Q: What does optB88-vdW give for K3AgCl4 [Cmmm]?
A: The ΔEf is -2.02 eV/atom.

Task: estimate the HSE result for SnSi9 [R3m].
Answer: electron band mass 0.27 m_0

Task: estimate the GGA-PBEsol result for TaW2N3 [Cm].
Answer: ΔEf -0.63 eV/atom

Q: What does MACE-MPA-0 (machine-learned potential) give for Sr2YBiO6 [C2/m] (remark: without LO-TO splitting)?
A: The highest-frequency Γ mode without LO–TO splitting is 653 cm^-1.